Calculated properties

With HSE06 on r²SCAN geometries, we obtain for an O atom (bonded to 4 In; 3.43 Å from the defect) at interstitial H (charge +1; as a hydroxyl; nearest metals Zn at 2.3 Å, In at 2.6 Å, In at 2.7 Å, In at 2.8 Å and In at 3.0 Å) in a-In-Zn-O (cation ratio In:Zn = 2:1) (remark: such values missed their lab check; a learned potential made the glass; the sign means little, as η is near 1) a quadrupole coupling C_Q of ¹⁷O of 1.12 MHz. With DD-r²SCAN, we obtain for Bi on Zn's site in wurtzite ZnO (P63mc) (net spin 0 μB at charge +3 and 1 μB at charge +2) a transition level above valence band (+3/+2) of 0.50 eV and a transition level below conduction band (+3/+2) of 2.85 eV.